DFT-PBE run on TaNb3N4 [Cmmm] finished: unit-cell parameter a = 6.243 Å, lattice parameter b = 8.839 Å, cell length c = 3.130 Å, volumetric mass density = 9.915 g/cm^3, mean NN distance = 2.198 Å
HSE03 run on W2Mo2Se7Te [Pm, #6] finished: calculated VBM–CBM gap = 1.2 eV
DFT-PBE run on PZT 50/50 [P4/mmm, #123] (remark: doubtful) finished: average electron effective mass = 0.79 m₀
DFT-PBE run on InGaAlN3 [Cm, #8], Cm configuration, 57% heteroatomic pairs (remark: doubtful: it includes the strain energy of another functional's geometry) finished: heat of formation = -0.5 eV/atom
revPBE run on Cd2TeSe [P4/mmm, #123] finished: average DOS within approximately ±0.2 eV of the Fermi level = 0.295 states/eV per atom, mean Fermi velocity ⟨v_F⟩ = 4.534 10⁵ m/s
PET-MAD-S 1.6 (machine-learned potential) run on cubic lanthanum dihydride finished: lowest Γ-point phonon frequency excluding acoustic modes (imaginary reported as negative) = 816.6 cm⁻¹
PET-OMat-S (machine-learned potential) run on VFe2Al [Fm-3m], -3% uniaxial strain along [001] (remark: without LO-TO splitting) finished: highest-frequency Γ mode without LO–TO splitting = 401 cm⁻¹
PBE+D3 run on Ce2Cl3Br3 [Pm] finished: calculated VBM–CBM gap = 0.0 eV